We ran PET-OMat-S+D3(BJ) (machine-learned potential) on rhombohedral ordered Rb1.5KLi0.5P (space group R-3m, #166) and found that its mean atomic volume is 31 Å³/atom.